Calculated properties

We ran PET-MAD-S 1.6 (machine-learned potential) on monoclinic HfZr<sub>4</sub>BN<sub>4</sub> (space group Cm) and found that its volume is 13 Å³ per atom.